the reaction cyclo[C(C(C)2)CHCHC(CH2)CHCH]* → cyclo[C(CC)CHCHC(CH2)CHCH]* + C* on Ru(0001) was studied in rev-vdW-DF2, where its dTS(C–C) of the breaking bond equals 2.39 Å, its imaginary frequency of the transition state (magnitude, rigid slab) equals 114 cm⁻¹, its net Bader charge on the adsorbate in the activated complex equals -1.48 e and its zero-point energy contribution to the forward activation barrier equals -0.08 eV.